First-principles data

vacancy-compensated, anion-doped Pca2₁ HfO2 with C on 1.56% of anion sites and 1.56% of O sites empty, Hf32CO62 cell at its equilibrium lattice parameters by r2SCAN+rVV10 => mean Born charge of hafnium 5.18 e, mean Born charge of oxygen -2.62 e, mean Born charge of carbon -3.35 e